Calculated properties

N on O's site with added H near the interface of amorphous Al2O3 on β-Ga2O3(-201), 3.3 Å into β-Ga2O3 from interface 1
functional: DFT (r2SCAN)
remark: one site in one model; the passivant doesn't stay bonded at the defect; not checked against measurements
binding energy (positive if bound) relative to interstitial H 4.3 Å into the β-Ga2O3 (Fermi level at the VBM of β-Ga2O3): -0.51 eV